Simulation summary

IrSi (iridium monosilicide) in Pnma, no. 62, S interstitial migration, kick-out of Si by S, highest saddle for diffusion within the (100) plane, S coordinated by 3 Si + 2 Ir, host Si relaxed off lattice sites by r2SCAN → shortest S-Si interatomic distance 2.15 Å, shortest S-Ir interatomic distance 2.23 Å, off-centre distance of sulfur from the closest ideal silicon site (vacated) 0.85 Å